Computed values

- amorphous SiO2 with 4.1 OH per nm², bis(N,N'-diisopropylacetamidinato)cobalt adsorbed, 1.45 nm² cell: r2SCAN+rVV10 (remark: not checked against measurements; one patch of a glass that a learned potential made; the slab has a lower form) molecular adsorption energy (negative if bound) -1.51 eV
- clean W(110), tris(dimethylamino)silane adsorbed on a full inhibitor layer of butanethiol (bound by BuSH → C4H9S* + ½ H2; 6.1 per nm²), A = 1.48 nm² per cell: optB88-vdW//r2SCAN+rVV10 (remark: not checked against measurements) molecular adsorption energy (negative if bound) -0.64 eV
- clean Cu(111), tricarbonyl(1,3-cyclohexadiene)ruthenium adsorbed on a full inhibitor layer of acetic acid (bound by AcOH → C2H3O2* + ½ H2; 6.7 per nm²), less one molecule per cell,, A = 1.48 nm² per cell: rev-vdW-DF2//r2SCAN+rVV10 (remark: not checked against measurements) molecular adsorption energy (negative if bound) -0.54 eV
- clean TiN(100), MoO2Cl2 adsorbed on a full inhibitor layer of 1,3-diisopropylimidazol-2-ylidene (bound by IiPr → C9H15N2* + ½ H2; 1.7 per nm²), less one molecule per cell,, A = 1.78 nm² per cell: optB88-vdW//r2SCAN+rVV10 (remark: not checked against measurements; its electronic state is in doubt) molecular adsorption energy (negative if bound) -4.66 eV